Simulation summary

Crystal & Space group & Functional & Result \\
\hline
Cu3NbTe3S & R3m & r2SCAN+rVV10 & quadrupole coupling size (Nb) 13.7 MHz; highest NQR line (Nb) 2.29 MHz; field gradient Vzz (Te) -10.3 ×10²¹ V/m²; field gradient's asymmetry (Te) 0.13; field gradient Vzz (S) -5.05 ×10²¹ V/m²; field gradient's asymmetry (S) 0.00 \\
orthorhombic perovskite BiInO$_{3}$ & Pna2$_{1}$, No. 33 & r2SCAN & quadrupole coupling size (In) 67.1 MHz; highest NQR line (In) 11.1 MHz \\
CaBeAsH & R-3m & r2SCAN & quadrupole coupling size (As) 50.1 MHz; highest NQR line (As) 25.1 MHz; field gradient Vzz (H) 0.54 ×10²¹ V/m²; field gradient's asymmetry (H) 0.00; quadrupole coupling size (H) 0.038 MHz; highest NQR line (H) 0.028 MHz \\
C$_{17}$H$_{16}$BrNO$_{3}$S & P$\bar{1}$, No. 2 & r2SCAN+rVV10 & quadrupole coupling size (S) 10.0 MHz; highest NQR line (S) 5.04 MHz; field gradient Vzz (Br) 74.2 ×10²¹ V/m²; field gradient's asymmetry (Br) 0.07; quadrupole coupling size (Br) 554 MHz; highest NQR line (Br) 277 MHz \\
BaHfSe$_{3}$ & Cmcm, No. 63 & r2SCAN+rVV10 & quadrupole coupling size (Hf) 707 MHz; highest NQR line (Hf) 145 MHz \\
Al$_{3}$CuGe$_{2}$Tb$_{3}$ & P$\bar{6}$2m, No. 189 & r2SCAN & quadrupole coupling size (Al) 3.57 MHz; highest NQR line (Al) 0.977 MHz; field gradient Vzz (Ge) -10.2 ×10²¹ V/m²; field gradient's asymmetry (Ge) 0.00; quadrupole coupling size (Ge) 48.2 MHz; highest NQR line (Ge) 8.03 MHz \\
Al$_{3}$Ge$_{2}$O$_{14}$SbSr$_{3}$ & P321, No. 150 & r2SCAN & quadrupole coupling size (Al) 8.13 MHz; highest NQR line (Al) 2.44 MHz; field gradient Vzz (Ge) -5.94 ×10²¹ V/m²; field gradient's asymmetry (Ge) 0.00; quadrupole coupling size (Ge) 28.1 MHz; highest NQR line (Ge) 4.69 MHz \\
LaCo2Zn5 & Immm & r2SCAN & quadrupole coupling size (Co) 24.7 MHz; highest NQR line (Co) 5.11 MHz \\
Cu4GeP8 & I41/a & r2SCAN & quadrupole coupling size (Ge) 0.711 MHz; highest NQR line (Ge) 0.118 MHz \\
NiPd$_{2}$Pt & C2/m, No. 12 & r2SCAN & quadrupole coupling size (Pd) 32.4 MHz; highest NQR line (Pd) 9.69 MHz \\
AuInSr & P$\bar{6}$2m, No. 189 & r2SCAN & quadrupole coupling size (In) 37.5 MHz; highest NQR line (In) 6.18 MHz \\
Ba$_{2}$Zn & I4/mmm, No. 139 & r2SCAN+rVV10 & quadrupole coupling size (Zn) 2.95 MHz; highest NQR line (Zn) 0.886 MHz \\
CsRb2BiI6 & R3, No. 146 & r2SCAN+rVV10 & quadrupole coupling size (Bi) 5.69 MHz; highest NQR line (Bi) 0.948 MHz \\
BeKTe$_{3}$Ti & P2$_{1}$/m, No. 11 & r2SCAN+rVV10 & quadrupole coupling size (Be) 0.152 MHz; highest NQR line (Be) 0.076 MHz; field gradient Vzz (Ti) -2.95 ×10²¹ V/m²; field gradient's asymmetry (Ti) 0.56; quadrupole coupling size (Ti) 17.6 MHz; highest NQR line (Ti) 3.65 MHz \\
Au$_{6}$BaGa & R$\bar{3}$m, No. 166 & r2SCAN & quadrupole coupling size (Ga) 62.3 MHz; highest NQR line (Ga) 31.2 MHz \\
CRu$_{2}$SiTh & Cmcm, No. 63 & r2SCAN & quadrupole coupling size (Ru) 58.6 MHz; highest NQR line (Ru) 16.7 MHz; field gradient Vzz (Si) 1.24 ×10²¹ V/m²; field gradient's asymmetry (Si) 0.14; field gradient Vzz (C) -2.67 ×10²¹ V/m²; field gradient's asymmetry (C) 0.23 \\
BiCeH$_{2}$Ni & P6$_{3}$/mmc, No. 194 & r2SCAN & quadrupole coupling size (Bi) 220 MHz; highest NQR line (Bi) 36.7 MHz; field gradient Vzz (H) 0.62 ×10²¹ V/m²; field gradient's asymmetry (H) 0.00; quadrupole coupling size (H) 0.043 MHz; highest NQR line (H) 0.032 MHz \\
LuPd2Si & Pnma & r2SCAN & quadrupole coupling size (Pd) 87.8 MHz; highest NQR line (Pd) 24.6 MHz; field gradient Vzz (Si) 1.80 ×10²¹ V/m²; field gradient's asymmetry (Si) 0.55 \\
AgOY & Cmce, No. 64 & r2SCAN & quadrupole coupling size (O) 0.632 MHz; highest NQR line (O) 0.190 MHz \\
NTa$_{3}$Zn$_{3}$ & Fd$\bar{3}$m, No. 227 & r2SCAN & quadrupole coupling size (N) 0.068 MHz; highest NQR line (N) 0.051 MHz \\
BF$_{4}$NO$_{2}$ & P2$_{1}$/c, No. 14 & r2SCAN+rVV10 & quadrupole coupling size (N) 0.238 MHz; highest NQR line (N) 0.199 MHz \\
Ca$_{2}$Li$_{2}$O$_{10}$Ta$_{3}$ & I4/mmm, No. 139 & r2SCAN & quadrupole coupling size (Ca) 0.469 MHz; highest NQR line (Ca) 0.100 MHz \\
Sr2GdRuO6 & P21/c & r2SCAN & quadrupole coupling size (Gd) 66.6 MHz; highest NQR line (Gd) 34.7 MHz; field gradient Vzz (Ru) 0.75 ×10²¹ V/m²; field gradient's asymmetry (Ru) 0.65; quadrupole coupling size (Ru) 8.38 MHz; highest NQR line (Ru) 2.35 MHz \\
H$_{4}$MnN$_{2}$O$_{4}$S & Pccn, No. 56 & r2SCAN & quadrupole coupling size (N) 4.61 MHz; highest NQR line (N) 4.60 MHz; field gradient Vzz (S) -0.25 ×10²¹ V/m²; field gradient's asymmetry (S) 0.79; quadrupole coupling size (S) 0.423 MHz; highest NQR line (S) 0.232 MHz \\
Al$_{2}$CoTi$_{6}$ & P$\bar{6}$2m, No. 189 & r2SCAN & quadrupole coupling size (Al) 10.1 MHz; highest NQR line (Al) 3.02 MHz \\
InIrLa & P$\bar{6}$2m, No. 189 & r2SCAN & quadrupole coupling size (In) 101 MHz; highest NQR line (In) 16.8 MHz \\
CsGa$_{2}$I$_{8}$K & R$\bar{3}$, No. 148 & r2SCAN+rVV10 & quadrupole coupling size (K) 0.244 MHz; highest NQR line (K) 0.122 MHz; field gradient Vzz (Ga) -1.01 ×10²¹ V/m²; field gradient's asymmetry (Ga) 0.00; quadrupole coupling size (Ga) 4.16 MHz; highest NQR line (Ga) 2.08 MHz \\
C$_{12}$H$_{11}$ClO & Cc, No. 9 & r2SCAN+rVV10 & quadrupole coupling size (Cl) 66.9 MHz; highest NQR line (Cl) 33.5 MHz \\
Ga$_{3}$Mg$_{3}$Ru$_{2}$ & P$\bar{6}$2m, No. 189 & r2SCAN & quadrupole coupling size (Ru) 39.8 MHz; highest NQR line (Ru) 12.0 MHz; field gradient Vzz (Ga) -9.55 ×10²¹ V/m²; field gradient's asymmetry (Ga) 0.86; quadrupole coupling size (Ga) 39.5 MHz; highest NQR line (Ga) 22.1 MHz \\
NdCuOSe & P4/nmm & r2SCAN & quadrupole coupling size (O) 0.543 MHz; highest NQR line (O) 0.163 MHz; field gradient Vzz (Se) -0.35 ×10²¹ V/m²; field gradient's asymmetry (Se) 0.00 \\
CsCoNpSe3 & Cmcm & r2SCAN+rVV10 & quadrupole coupling size (Co) 25.5 MHz; highest NQR line (Co) 5.25 MHz \\
C$_{14}$H$_{12}$BrNO$_{4}$ & C2, No. 5 & r2SCAN+rVV10 & quadrupole coupling size (Br) 538 MHz; highest NQR line (Br) 269 MHz \\